{"formula": "bare (100)-oriented copper surface", "case": "surface Cu atom (bonded to 8 Cu, and to Cl of the adsorbate; level with the adsorbate-free surface's top heavy atom; one of 8 alike) beside reacted Cl2 (split into 2 × Cl (on Cu)), adsorbed at an areal density of 0.99/nm²", "xc": "r²SCAN+rVV10", "remark": "other products may be lower", "Cu-Cu bond length (min) [angstrom]": 2.46, "longest Cu–Cu bond length [angstrom]": 2.59, "distance from surface Cu to the bonded Cl atom of the adsorbate [angstrom]": 2.46}